Calculated properties

MnZr(BO₃)₂ (space group R3̄, rhombohedral) by r²SCAN+U => √⟨u²⟩ per Cartesian component for Mn at 298 K 0.079 Å, √⟨u²⟩ per Cartesian component for Zr at 298 K 0.065 Å, √⟨u²⟩ per Cartesian component for B at 298 K 0.072 Å, √⟨u²⟩ per Cartesian component for O at 298 K 0.081 Å
aluminum monoxycarbide (space group P4̄m2, tetragonal) by r²SCAN => √⟨u²⟩ per Cartesian component for Al at 298 K 0.064 Å, √⟨u²⟩ per Cartesian component for C at 298 K 0.065 Å, √⟨u²⟩ per Cartesian component for O at 298 K 0.067 Å
Cd2P3I (space group C2/c) by r²SCAN => √⟨u²⟩ per Cartesian component for Cd at 298 K 0.121 Å, √⟨u²⟩ per Cartesian component for P at 298 K 0.091 Å, √⟨u²⟩ per Cartesian component for I at 298 K 0.129 Å
Ca2GeO4 (space group Fddd) by r²SCAN => √⟨u²⟩ per Cartesian component for Ca at 298 K 0.083 Å, √⟨u²⟩ per Cartesian component for Ge at 298 K 0.070 Å, √⟨u²⟩ per Cartesian component for O at 298 K 0.092 Å
LuVO₃ (lutetium vanadium oxide) (space group Pnma, orthorhombic) by r²SCAN+U => √⟨u²⟩ per Cartesian component for Lu at 298 K 0.065 Å, √⟨u²⟩ per Cartesian component for V at 298 K 0.056 Å, √⟨u²⟩ per Cartesian component for O at 298 K 0.073 Å
ZrTe₄ (zirconium telluride) (space group P4/mcc, tetragonal) by r²SCAN+rVV10 => √⟨u²⟩ per Cartesian component for Zr at 298 K 0.091 Å, √⟨u²⟩ per Cartesian component for Te at 298 K 0.099 Å
AgCuGa2Se4 (space group I-4) by r²SCAN => √⟨u²⟩ per Cartesian component for Ag at 298 K 0.155 Å, √⟨u²⟩ per Cartesian component for Cu at 298 K 0.141 Å, √⟨u²⟩ per Cartesian component for Ga at 298 K 0.105 Å, √⟨u²⟩ per Cartesian component for Se at 298 K 0.106 Å
FeC₄O₄·2H₂O (space group R3̄, rhombohedral) by r²SCAN+U+rVV10 => √⟨u²⟩ per Cartesian component for Fe at 298 K 0.104 Å, √⟨u²⟩ per Cartesian component for H at 298 K 0.183 Å, √⟨u²⟩ per Cartesian component for C at 298 K 0.136 Å, √⟨u²⟩ per Cartesian component for O at 298 K 0.154 Å
TaS3 (space group P21/m) by r²SCAN+rVV10 => √⟨u²⟩ per Cartesian component for Ta at 298 K 0.069 Å, √⟨u²⟩ per Cartesian component for S at 298 K 0.083 Å
Bi(SeO3)Cl (space group P212121) by r²SCAN => √⟨u²⟩ per Cartesian component for Bi at 298 K 0.107 Å, √⟨u²⟩ per Cartesian component for Se at 298 K 0.109 Å, √⟨u²⟩ per Cartesian component for Cl at 298 K 0.136 Å, √⟨u²⟩ per Cartesian component for O at 298 K 0.131 Å
Ba3TiIr2O9 (space group P63/mmc) by r²SCAN => √⟨u²⟩ per Cartesian component for Ba at 298 K 0.080 Å, √⟨u²⟩ per Cartesian component for Ti at 298 K 0.066 Å, √⟨u²⟩ per Cartesian component for Ir at 298 K 0.053 Å, √⟨u²⟩ per Cartesian component for O at 298 K 0.083 Å
double perovskite La₂ZnMnO₆ by r²SCAN+U => √⟨u²⟩ per Cartesian component for La at 298 K 0.073 Å, √⟨u²⟩ per Cartesian component for Zn at 298 K 0.070 Å, √⟨u²⟩ per Cartesian component for Mn at 298 K 0.056 Å, √⟨u²⟩ per Cartesian component for O at 298 K 0.085 Å
BaAgSb (barium silver antimonide) (space group P6₃/mmc, hexagonal) by r²SCAN+rVV10 => √⟨u²⟩ per Cartesian component for Ba at 298 K 0.104 Å, √⟨u²⟩ per Cartesian component for Ag at 298 K 0.117 Å, √⟨u²⟩ per Cartesian component for Sb at 298 K 0.101 Å
Ni3Sn4 (space group C2/m) by r²SCAN => √⟨u²⟩ per Cartesian component for Ni at 298 K 0.083 Å, √⟨u²⟩ per Cartesian component for Sn at 298 K 0.080 Å
SrCaAl₄O₈ (strontium calcium aluminum oxide) (space group Imm2, orthorhombic) by r²SCAN => √⟨u²⟩ per Cartesian component for Sr at 298 K 0.104 Å, √⟨u²⟩ per Cartesian component for Ca at 298 K 0.083 Å, √⟨u²⟩ per Cartesian component for Al at 298 K 0.071 Å, √⟨u²⟩ per Cartesian component for O at 298 K 0.094 Å
LuCuO₃ (lutetium copper oxide) (space group Pnma, orthorhombic) by r²SCAN => √⟨u²⟩ per Cartesian component for Lu at 298 K 0.066 Å, √⟨u²⟩ per Cartesian component for Cu at 298 K 0.066 Å, √⟨u²⟩ per Cartesian component for O at 298 K 0.075 Å
Nb₄NiP (niobium nickel phosphide) (space group P4/mcc, tetragonal) by r²SCAN => √⟨u²⟩ per Cartesian component for Nb at 298 K 0.062 Å, √⟨u²⟩ per Cartesian component for Ni at 298 K 0.060 Å, √⟨u²⟩ per Cartesian component for P at 298 K 0.065 Å
LiRaYS₃ (lithium radium yttrium sulfide) (space group Cmcm, orthorhombic) by r²SCAN => √⟨u²⟩ per Cartesian component for Li at 298 K 0.114 Å, √⟨u²⟩ per Cartesian component for Ra at 298 K 0.108 Å, √⟨u²⟩ per Cartesian component for Y at 298 K 0.085 Å, √⟨u²⟩ per Cartesian component for S at 298 K 0.093 Å
Ca₂HfTiO₆ (calcium hafnium titanium oxide) (space group P2₁/c, monoclinic) by r²SCAN => √⟨u²⟩ per Cartesian component for Ca at 298 K 0.083 Å, √⟨u²⟩ per Cartesian component for Hf at 298 K 0.056 Å, √⟨u²⟩ per Cartesian component for Ti at 298 K 0.062 Å, √⟨u²⟩ per Cartesian component for O at 298 K 0.079 Å
La2InGe2 (space group P4/mbm) by r²SCAN => √⟨u²⟩ per Cartesian component for La at 298 K 0.092 Å, √⟨u²⟩ per Cartesian component for In at 298 K 0.119 Å, √⟨u²⟩ per Cartesian component for Ge at 298 K 0.101 Å
intermetallic ReBe₂₂ (space group Fd3̄m, cubic) by r²SCAN => √⟨u²⟩ per Cartesian component for Re at 298 K 0.045 Å, √⟨u²⟩ per Cartesian component for Be at 298 K 0.077 Å
Heusler ScNi₂Al by r²SCAN => √⟨u²⟩ per Cartesian component for Sc at 298 K 0.077 Å, √⟨u²⟩ per Cartesian component for Ni at 298 K 0.095 Å, √⟨u²⟩ per Cartesian component for Al at 298 K 0.079 Å
SrCaAl₂Si₂N₆ (space group P1, triclinic) by r²SCAN => √⟨u²⟩ per Cartesian component for Sr at 298 K 0.075 Å, √⟨u²⟩ per Cartesian component for Ca at 298 K 0.086 Å, √⟨u²⟩ per Cartesian component for Al at 298 K 0.058 Å, √⟨u²⟩ per Cartesian component for Si at 298 K 0.054 Å, √⟨u²⟩ per Cartesian component for N at 298 K 0.070 Å
NaNi(SO₄)F·2H₂O (space group P2₁/m, monoclinic) by r²SCAN+U => √⟨u²⟩ per Cartesian component for Na at 298 K 0.149 Å, √⟨u²⟩ per Cartesian component for Ni at 298 K 0.089 Å, √⟨u²⟩ per Cartesian component for H at 298 K 0.173 Å, √⟨u²⟩ per Cartesian component for S at 298 K 0.090 Å, √⟨u²⟩ per Cartesian component for O at 298 K 0.122 Å, √⟨u²⟩ per Cartesian component for F at 298 K 0.112 Å
Hf(P₂S₆)₂ (space group I4₁/a, tetragonal) by r²SCAN => √⟨u²⟩ per Cartesian component for Hf at 298 K 0.112 Å, √⟨u²⟩ per Cartesian component for P at 298 K 0.123 Å, √⟨u²⟩ per Cartesian component for S at 298 K 0.149 Å
Sc₃In₃ZrSe₈ (scandium indium zirconium selenide) (space group R3̄m, rhombohedral) by r²SCAN+rVV10 => √⟨u²⟩ per Cartesian component for Sc at 298 K 0.098 Å, √⟨u²⟩ per Cartesian component for In at 298 K 0.169 Å, √⟨u²⟩ per Cartesian component for Zr at 298 K 0.096 Å, √⟨u²⟩ per Cartesian component for Se at 298 K 0.097 Å
Na2HgO2 (space group I4/mmm) by r²SCAN => √⟨u²⟩ per Cartesian component for Na at 298 K 0.112 Å, √⟨u²⟩ per Cartesian component for Hg at 298 K 0.101 Å, √⟨u²⟩ per Cartesian component for O at 298 K 0.110 Å
Ba2SiN2 (space group Cmce) by r²SCAN => √⟨u²⟩ per Cartesian component for Ba at 298 K 0.106 Å, √⟨u²⟩ per Cartesian component for Si at 298 K 0.105 Å, √⟨u²⟩ per Cartesian component for N at 298 K 0.119 Å
MgSb₄Te₇ (space group P3̄m1, trigonal) by r²SCAN+rVV10 => √⟨u²⟩ per Cartesian component for Mg at 298 K 0.123 Å, √⟨u²⟩ per Cartesian component for Sb at 298 K 0.122 Å, √⟨u²⟩ per Cartesian component for Te at 298 K 0.108 Å
BaMn₂O₄ (barium manganese oxide) (space group P2₁/m, monoclinic) by r²SCAN+U => √⟨u²⟩ per Cartesian component for Ba at 298 K 0.089 Å, √⟨u²⟩ per Cartesian component for Mn at 298 K 0.075 Å, √⟨u²⟩ per Cartesian component for O at 298 K 0.085 Å
Ni₉O₁₀ (nickel oxide) (space group P1̄, triclinic) by r²SCAN+U => √⟨u²⟩ per Cartesian component for Ni at 298 K 0.060 Å, √⟨u²⟩ per Cartesian component for O at 298 K 0.069 Å
GaAsO4 (space group I41md) by r²SCAN => √⟨u²⟩ per Cartesian component for Ga at 298 K 0.059 Å, √⟨u²⟩ per Cartesian component for As at 298 K 0.055 Å, √⟨u²⟩ per Cartesian component for O at 298 K 0.067 Å